First-principles data

| formula | space group | system | method | remark | result |
|---|---|---|---|---|---|
| vacuum-separated ZrO2 (001) slab containing 6 cation planes and constructed from the antipolar orthorhombic structure (space group Pbca) | - | hkl for a 10.1 × 5.3 × 5.1 Å cell, ε_biax = +1.5%, bare | r2SCAN+rVV10 | not checked against measurements | mean bond length in cation plane 1 from each surface, averaged over both sides 2.065 Å; mean bond length in cation plane 2 from each surface, averaged over both sides 2.171 Å; mean bond length in cation plane 3 from each surface, averaged over both sides 2.160 Å |
| single H substituting for one O in amorphous Ga–Zn oxide of composition Ga:Zn = 5:1 | - | q = +1, H–Ga = 1.62 and 1.67 Å, nearest O at 2.57 Å from H | r²SCAN | a learned potential made the glass; this method's wavenumbers just missed their lab check | highest H vibrational frequency in the harmonic approximation 2013 cm-1; Bader charge of the hydrogen atom -0.46 e |
| a-In–Ga–Zn–O with cation ratio In:Ga:Zn = 4:2:3 | - | Zn atom (bonded to 4 O; 3.46 Å from the defect) at an O vacancy (charge 0; the missing O was bonded to 2 In, 1 Ga and 1 Zn; nearest metals In at 1.7 Å, Zn at 1.9 Å, In at 2.5 Å, Ga at 2.6 Å and Zn at 3.5 Å) | r²SCAN | such values missed their lab check; a learned potential made the glass; it may ionize in a larger cell | C_Q(⁶⁷Zn) 33.4 MHz; quadrupolar asymmetry 0.71 |
| the gas-phase dissociation CF3C≡CF⁺ → C3F3⁺ + F | - | parent molecule: tetrafluoropropyne | ωB97M-V//ωB97X-D3(BJ) | not checked against measurements | dissociation energy D_0 1.51 eV |
| Ru | P6_3/mmc | W substituting for Ru at the (10-11) coherent twin boundary | r²SCAN | - | W Bader charge, tighter site in the fault plane 0.91 e; W nearest-neighbor distance, tighter site in the fault plane 2.527 Å; Q_Bader(W), far from the fault 0.91 e; nearest-neighbor distance of W far from the fault 2.655 Å; relaxation volume far from the fault 2.4 Å3 |
| Cu(111) (clean surface) | - | reaction MoCl5 → MoCl5* (between the inhibitors) at a full inhibitor layer of butanethiol (bound by BuSH → C4H9S* + ½ H2; 6.1 per nm²), less one molecule per cell,, supercell area of 1.48 nm² | rev-vdW-DF2//r2SCAN+rVV10 | not checked against measurements; the adsorbed precursor is ionized, so this holds only at about one per cell; the top may be a constrained point on the way into the layer | activation barrier from the adsorbed state 0.58 eV |
| AlMe3 adsorbed on the bare (100) surface of ZrN | - | undissociated, 0.73 molecules/nm² | rev-vdW-DF2 | the same calculation in r2SCAN+rVV10 missed its lab check | adsorption energy relative to half a TMA dimer in the gas phase -1.78 eV |
| isolated neutral P–Lu atom pair | - | different orbitals for different spins, lowest state found | scalar-relativistic r2SCAN | - | ⟨S^2⟩ at 2 Å separation 0.00; ⟨S^2⟩ at 2.2 Å separation 0.00 |
| gas-phase reaction FeF2 → FeF + F | - | - | CCSD(T)//PBE0-D3(BJ) | a ground state's spin is unsure | bond strength as the dissociation enthalpy at T = 298 K 558.6 kJ mol⁻¹ |
| a-In-Ga-O (cation ratio In:Ga = 2:1) | - | In atom (bonded to 4 O at 2.02 to 2.21 Å), defect-free quenched configuration #1 | r2SCAN with semicore states | such values missed their lab check, which had only other elements; a learned potential made the glass | ¹¹⁵In C_Q -403 MHz |
| IrAl | Pm-3m | oxygen interstitial, at 1 bar O2, assuming no compound formation | RPBE on rescaled r2SCAN geometries | not checked against measurements; the real crystal is probably full of vacancies, unlike this ideal one | base-10 logarithm of the solid solubility of oxygen at 100 °C in atoms per matrix atom -20.4; base-10 logarithm of the solid solubility of oxygen at 400 °C in atoms per matrix atom -13.2; base-10 logarithm of the solid solubility of oxygen at 800 °C in atoms per matrix atom -9.8 |
| α-cristobalite SiO2(101) surface with 4.9 single silanol groups per nm² | - | band of the N-H stretch of NH bonded to Hf and N (one mode per cell) at the reacting site after the step O-HfCl3* + N2H4 → O-HfCl2(NHNH2)* + HCl (earlier: HfCl4 binds at O-H and loses Cl as HCl), simulation cell of 1.6 nm² | PBEsol | not checked against measurements; the product may have lower forms; rough, from few k-points | integrated IR absorption intensity per cell, summed over both in-plane polarisations 41 km/mol |
| an O vacancy in amorphous In-Zn oxide (In:Zn = 5:1) | - | - | HISS | a learned potential made the glass; not checked against measurements | σ(Em,min) over sites, single vacancy hop, q = +2 0.33 eV |
| CNC(CH3)(O)NC* fragmentation step giving CH3C(O)NC* + CN* on an Rh(111) slab | - | - | RPBE//rev-vdW-DF2 | - | activation barrier relative to the adsorbed reactant 0.03 eV |
| isolated neutral Zn–Te atom pair | - | lowest state found, classical two-body scattering using the repulsive portion of V(R), COM collision energy | scalar-relativistic CCSD(T) | not checked against measurements | diffusion cross section at 100 eV 4.40 Å²; diffusion cross section at 300 eV 2.85 Å² |
| B1 LuS | - | - | PBEsol + Boltzmann transport | the same calculation in r2SCAN missed its lab check; the mean free path is too short for Boltzmann transport to be reliable | electron mean free path at 295 K, ρλ/ρph 4.75 nm; electronic mean free path at 295 K, weighted by contribution to the current 4.86 nm |
| GaN (wurtzite), Sc content 16.7% of cation sites | - | zero external stress, single Ga40Sc8N48 SQS cell, lowest-lying free (unconstrained) switching path found, 48-f.u. cell | r²SCAN | not checked against measurements | activation barrier for ferroelectric switching 97.8 meV per formula unit |
| reaction Ir(acac)* → Ir* + acac* on Ir(111) | - | acac: acetylacetonate | RPBE//rev-vdW-DF2 | - | activation barrier relative to the adsorbed reactant 1.36 eV |
| tetragonal (P42/nmc) ZrO2 with Y on 6.25% of the cation sites and Ta on 6.25% of the cation sites | - | stress-free, one quasi-random Zr28Y2Ta2O64 cell | PBEsol | not checked against measurements | ε∞ (mean) 5.54 |
| the reaction Al(N(CH3)2)F* → AlF* + N(CH3)2* on Al-terminated γ-TiAl(110) | - | - | RPBE//rev-vdW-DF2 | - | activation barrier relative to the adsorbed reactant 0.84 eV |
| ZnO (wurtzite), Cd content 41.7% of cation sites | - | zero stress, one Zn28Cd20O48 special quasirandom structure (SQS), single-domain | r2SCAN+rVV10 | not checked against measurements; the gap is narrow, which makes responses unsure | stiffness coefficient C11 170 GPa; stiffness coefficient C12 119 GPa; stiffness coefficient C13 109 GPa; stiffness coefficient C33 166 GPa; stiffness coefficient C44 25 GPa |
| bare bixbyite-type In2O3(111) | - | ligand transfer O* + Htfac → O-H* + tfac* (tfac = trifluoroacetylacetonate), which hands tfac to a top In atom (originally bonded to 5 O), cell area 1.78 nm² | r2SCAN+rVV10 | not checked against measurements | adsorption energy of the unreacted molecule (negative = exothermic) -1.39 eV; energy of reaction, separated reactants to product -1.58 eV; reaction energy (from the separated reactants to the product, in the surface's lowest form found) -2.27 eV |
| surface reaction PH(ads) → H(ads) + P(ads) on Mo(110) | - | - | r2SCAN+rVV10//rev-vdW-DF2 | the same calculation in rev-vdW-DF2 missed its lab check | activation barrier relative to the adsorbed reactant 0.22 eV |
| Hf(OMe)4 adsorbed on bare monoclinic WO3(001) | - | undissociated, 0.92 molecules/nm² | HSE06-D3//r2SCAN+rVV10 | not checked against measurements; partly dissociated, with a bond stretched by over 18%; counts from the monomer, though the vapour can be largely dimers | adsorbate binding energy Eb (more negative = stronger binding) -1.76 eV |